First-principles data

lanthanum copper silicide LaCu3Si2 in C2/m
functional: DFT-r2SCAN
volume: 16 Å³ per atom

strontium thorium oxide SrThO3 in Pnma
functional: DFT-r2SCAN
volume: 17 Å³ per atom